DFT results

We ran r2SCAN+rVV10 on amorphous Ge–Te (22 at.% Ge and 78 at.% Te) (remark: a learned potential made the glass) and found that its Young's modulus is 19.3 GPa and its formation energy is 0.0769 eV/atom.